Task: estimate the r2SCAN result for half-Heusler SnPtTi.
Answer: enthalpy of formation -0.9 eV atom⁻¹

Task: estimate the r²SCAN+rVV10 result for Si4BC4S (P-3m1).
Answer: enthalpy of formation -0.3 eV atom⁻¹

Task: estimate the r2SCAN result for UCo2P2 (P4/nmm).
Answer: enthalpy of formation -0.9 eV atom⁻¹

Q: What does r²SCAN+U give for sodium manganese chloride (NaMnCl₄) (#14)?
A: The enthalpy of formation is -1.5 eV atom⁻¹.

Q: What does HSE06 give for NaPS3 (Cc)?
A: The enthalpy of formation is -0.6 eV atom⁻¹.

Q: What does r2SCAN give for samarium iridium silicide (Sm₃Ir₂Si₂) (#63)?
A: The enthalpy of formation is -1.0 eV atom⁻¹.

Task: estimate the r2SCAN result for Li2NiW2O8 (P-1).
Answer: enthalpy of formation -2.2 eV atom⁻¹

Q: What does r2SCAN give for PtBS (#14)?
A: The enthalpy of formation is -0.3 eV atom⁻¹.

Task: estimate the r2SCAN result for LiIrIn₄ intermetallic (#67).
Answer: enthalpy of formation -0.2 eV atom⁻¹

Q: What does r²SCAN+U give for ordered Cd₀.₅Zn₀.₅V₂O₄ (#82)?
A: The enthalpy of formation is -2.3 eV atom⁻¹.

Q: What does r2SCAN give for chalcopyrite lithium selenoindate?
A: The enthalpy of formation is -1.1 eV atom⁻¹.

Task: estimate the PBE result for defect chalcopyrite Al₂HgS₄.
Answer: enthalpy of formation -0.8 eV atom⁻¹

Task: estimate the r²SCANh result for ThLiNSe (#166).
Answer: enthalpy of formation -2.0 eV atom⁻¹

Task: estimate the r2SCAN result for lanthanum lutetium tungsten oxide (LaLuWO₆) (#4).
Answer: enthalpy of formation -3.3 eV atom⁻¹

Q: What does r²SCAN+rVV10 give for NHCl (Cm)?
A: The enthalpy of formation is -0.1 eV atom⁻¹.

Q: What does r²SCAN+rVV10 give for lithium lanthanum telluride (LiLaTe₂) (#166)?
A: The enthalpy of formation is -1.6 eV atom⁻¹.

Q: What does r²SCAN+U+rVV10 give for lithium manganese vanadium iodide (LiMnVI₆) (#149)?
A: The enthalpy of formation is -0.8 eV atom⁻¹.

Q: What does r²SCAN+U give for cobalt scandium iodide (CoSc₇I₁₂) (#148)?
A: The enthalpy of formation is -1.2 eV atom⁻¹.

Task: estimate the r²SCAN+U result for titanium technetium oxide (TiTc₂O₆) (#162).
Answer: enthalpy of formation -2.2 eV atom⁻¹

Task: estimate the PBE result for NiPd3Al4 (Im-3m).
Answer: enthalpy of formation -0.8 eV atom⁻¹

Task: estimate the PBE result for barium ruthenium oxide (BaRu₂O₆) (#162).
Answer: enthalpy of formation -1.5 eV atom⁻¹

Q: What does r²SCAN+rVV10 give for lutetium sesquiselenide (Lu₂Se₃) (#12)?
A: The enthalpy of formation is -2.0 eV atom⁻¹.

Task: estimate the HSE06 result for lithium strontium magnesium fluoride (Li₂SrMgF₆) (#1).
Answer: enthalpy of formation -3.5 eV atom⁻¹

Task: estimate the PBE result for titanium vanadium sulfide (TiVS₂) (#164).
Answer: enthalpy of formation -1.2 eV atom⁻¹

Q: What does r2SCAN give for BaSmIr intermetallic (#113)?
A: The enthalpy of formation is -0.5 eV atom⁻¹.

Task: estimate the r²SCAN+U+rVV10 result for CrO(PO4) (P4/n).
Answer: enthalpy of formation -2.1 eV atom⁻¹

Q: What does r²SCAN+rVV10 give for K₂Ba(OH)₂S·6H₂O (#99)?
A: The enthalpy of formation is -1.3 eV atom⁻¹.

Task: estimate the r²SCAN+rVV10 result for K2Na2SiSe4 (Ccc2).
Answer: enthalpy of formation -1.1 eV atom⁻¹

Q: What does r2SCAN give for ZrPO₄ (#141)?
A: The enthalpy of formation is -2.8 eV atom⁻¹.

Task: estimate the r²SCAN+rVV10 result for Cs₂LiIrC₆N₆ (#225).
Answer: enthalpy of formation -0.3 eV atom⁻¹

Q: What does r²SCAN+rVV10 give for AlLiSeCl₂ (#9)?
A: The enthalpy of formation is -1.6 eV atom⁻¹.

Task: estimate the r2SCAN result for TaNiAl intermetallic (#216).
Answer: enthalpy of formation -0.4 eV atom⁻¹